DFT results

Crystal; Symmetry; Method; Hill shear modulus [GPa]; Hill Young's modulus EH [GPa]; Elastic tensor component C11 [GPa]; Elastic tensor component C12 [GPa]; Elastic tensor component C13 [GPa]; Elastic tensor component C33 [GPa]
MnFe4Ni15; P4/mmm; PET-OMat-S (machine-learned potential); 94.40; 238.0; 240.6; 127.2; 128.3; 240.6